Computed values

| Formula | Space group | System | Functional | Computed band gap [eV] |
|---|---|---|---|---|
| ZnAlBSe4 | No. 82 | on the lattice of ZnAlBS4 | PBEsol | 2.29 |